| compound | case | method | remark | result |
|---|---|---|---|---|
| amorphous SiO₂ bearing 1.4 free OH groups per nm² | ligand transfer O* + COCl2 → O-COCl* + Cl*, which hands Cl to a top Si atom (originally bonded to 4 O), 1.45 nm² cell | RPBE//r²SCAN+rVV10 | not checked against measurements; one patch of a glass that a learned potential made; the site is in a strained three-membered ring; the surface is metastable, as it has a lower form | adsorption energy of the unreacted molecule (negative = exothermic) 0.37 eV; ΔE_rxn (separated reactants → product) -0.40 eV; reaction energy from the separated reactants to the product, at the best site found -0.56 eV |
| H-precovered 4H-SiC(0001) surface with bilayer steps, bare only where the reaction needs open sites | reaction SiF4(g) → SiF3* + F* (dissociative adsorption; SiF3 goes to the C atom and F to the Si atom) at an atom of a step's edge and the lower terrace's nearest (bare C and bare Si), 2.62 nm² cell | rev-vdW-DF2//r²SCAN+rVV10 | not checked against measurements | precursor-state adsorption energy before reaction (negative = bound) -0.21 eV; reaction energy ΔE, separated reactants → product -3.14 eV |
| H-covered Ge(001)-2×1 | reaction SiHCl3(g) + H* → SiHCl2* + HCl(g) (exchange with a surface group; the two bonds swap partners) at a surface Ge atom, 2.56 nm² cell | ωB97M-V//r²SCAN+rVV10 with a CCSD(T) cluster correction | not checked against measurements | precursor-state adsorption energy before reaction (negative = bound) -0.41 eV; reaction energy with both reactants and products at infinite separation 0.34 eV; reaction energy ΔE, separated reactants → adsorbed products (before desorption) 0.12 eV; product desorption energy 0.21 eV |
| hydroxylated anatase TiO2(001), with 4.7 terminal OH per nm² | reaction OH* + MeOH → OMe* + H2O (surface group's replacement), 1.28 nm² cell | HSE06-D3(BJ)//r²SCAN+rVV10 | not checked against measurements | precursor-state adsorption energy before reaction (negative = bound) -0.81 eV; reaction energy with both reactants and products at infinite separation -0.20 eV; reaction energy ΔE, separated reactants → adsorbed products (before desorption) -0.42 eV; product desorption energy 0.22 eV |
| HfF4(100) | ligand transfer F* + AlCl(CH3)2 → CH3* + AlFCl(CH3), which hands CH3 to a top Hf atom (originally bonded to 6 F; already with 2 CH3 in place of as many F), 1.52 nm² cell | rev-vdW-DF2//r²SCAN+rVV10 | not checked against measurements | adsorption energy of the unreacted molecule (negative = exothermic) -1.27 eV; ΔE_rxn (separated reactants → separated products, lowest-energy surface configuration found) 1.13 eV |
| Si(111):H (1 H per top Si) | etch step (*Si)3SiBr + HCl(g) → (*Si)2SiBrCl + *SiH (HCl breaking the Si-Si back bond), 1.15 nm² cell | r²SCAN+rVV10 | not checked against measurements | adsorption energy of the pre-reaction complex (negative if exothermic) -0.19 eV; reaction energy from separated reactants to product at the most favorable site found 0.38 eV |
| hydroxylated monoclinic HfO2(-111), with 2.3 terminal OH and 2.3 bridging OH per nm² | reaction O-H* + Cu(acac)2 → O-Cu(acac)* + Hacac (first ligand exchange), 1.31 nm² cell | r²SCAN+rVV10 | not checked against measurements | precursor-state adsorption energy before reaction (negative = bound) -2.46 eV; reaction energy with both reactants and products at infinite separation -0.45 eV; energy of the separated products relative to the separated reactants, at the best site found -0.68 eV; reaction energy ΔE, separated reactants → adsorbed products (before desorption) -1.36 eV; product desorption energy 0.91 eV |
| fluorinated alpha-Al₂O₃(0001), 15.3 F/nm² | ligand transfer F* + BI3 → I* + BFI2, which hands I to a top Al atom (originally bonded to 3 O and 3 F), 1.37 nm² cell | RPBE//r²SCAN+rVV10 | not checked against measurements | adsorption energy of the unreacted molecule (negative = exothermic) 0.22 eV; ΔE_rxn (separated reactants → separated products, lowest-energy surface configuration found) 1.38 eV |
| β-Si₃N₄(0001) slab with 6.0 NH₂ and 6.0 NH surface sites per nm² | reaction N-AlMe(OiPr)* + N2H4 → N-Al(OiPr)(NHNH2)* + CH4 (co-reactant's ligand exchange; following N-H* + AlMe2(OiPr) → N-AlMe(OiPr)* + CH4; the grafted Al is bonded to one N and two NH2 of the surface), 1.50 nm² cell | RPBE//r²SCAN+rVV10 | not checked against measurements | energy of adsorption of the unreacted species (exothermic taken as negative) -0.01 eV; E_rxn (non-interacting reactants to non-interacting products) -0.88 eV; ΔE (separated reactants → adsorbed products, before desorption) -0.81 eV; gaseous product desorption energy -0.07 eV |
| (112̄0) surface of α-AlF₃ | ligand transfer F* + SiCl2(CH3)2 → Cl* + SiFCl(CH3)2, which hands Cl to a top Al atom (originally bonded to 5 F), 1.39 nm² cell | HSE06-D3(BJ)//r²SCAN+rVV10 | not checked against measurements | adsorption energy of the unreacted molecule (negative = exothermic) -1.09 eV; energy of the separated products relative to the separated reactants -0.19 eV; reaction energy before product desorption, relative to the separated reactants -1.06 eV; E_des of the gaseous product 0.87 eV |
| fluorinated (111) surface of cubic bixbyite In₂O₃, 3.4 F atoms/nm² | ligand transfer F* + Si(CH3)4 → CH3* + SiF(CH3)3, which hands CH3 to a top In atom (originally bonded to 3 O and 3 F), 1.78 nm² cell | r²SCAN+rVV10 | not checked against measurements; the reagent may bind far more strongly at the surface's O | adsorption energy of the unreacted molecule (negative = exothermic) -0.39 eV |
| hydroxylated monoclinic ZrO₂ (1̄11) with terminal OH, bridging OH and H₂O densities of 2.3, 2.3 and 2.3 nm⁻² respectively | reaction O-H* + AlCl3 → O-AlCl2* + HCl (first ligand exchange), 1.33 nm² cell | RPBE//r²SCAN+rVV10 | not checked against measurements; includes a rearrangement of the surface | energy of adsorption of the unreacted species (exothermic taken as negative) -1.63 eV |
| ZnF2(110) | ligand transfer F* + SiBr4 → Br* + SiFBr3, which hands Br to a top Zn atom (originally bonded to 5 F), 1.65 nm² cell | HSE06-D3(BJ)//r²SCAN+rVV10 | not checked against measurements | adsorption energy of the unreacted molecule (negative = exothermic) -0.92 eV; energy of the separated products relative to the separated reactants -0.91 eV; reaction energy before product desorption, relative to the separated reactants -1.33 eV; E_des of the gaseous product 0.43 eV |
| clean GaAs(110), strained by +3.0% in its plane | reaction PH3(g) → PH2* + H* (dissociative adsorption; PH2 goes to the Ga atom and H to the As atom) at two bonded surface atoms (bare Ga and bare As), 1.44 nm² cell | ωB97M-V//r²SCAN+rVV10 | not checked against measurements | precursor-state adsorption energy before reaction (negative = bound) -0.78 eV; reaction energy ΔE, separated reactants → product -0.64 eV |
| bare Pt(111) | reaction Ru(dmbd)(CO)3 → C9H9O3Ru* + H* (dissociative adsorption; dmbd = 2,3-dimethylbutadiene), 1.07 nm² cell | RPBE//r²SCAN+rVV10 | not checked against measurements; a bond of the adsorbed molecule has already changed; its electronic state is in doubt | precursor-state adsorption energy before reaction (negative = bound) 0.08 eV |
| (110)-oriented InP with a clean surface | etch step *InCl + HCl(g) → *InCl-Cl + H (on 1 P), where Cl is shared with In (HCl splitting its H-Cl bond; once the site has reacted with 1 HCl), 1.47 nm² cell | r²SCAN+rVV10 | not checked against measurements | adsorption energy of the unreacted molecule (negative = exothermic) -0.81 eV |